First-principles data

HSE06@PBE run on α-quartz GeO2 (#154) finished: calculated direct band gap = 5.329 eV; vs experiment: band gap = 6.6 eV (hexagonal, quartz type)
PBE+D3(BJ) run on ordered Ge0.2Si0.8C (#156), substitutional Sb on the Ge site (SbGe), 1 in every 4 substituted (remark: doubtful: it includes the strain energy of another functional's geometry) finished: substitutional energy = 3.26 eV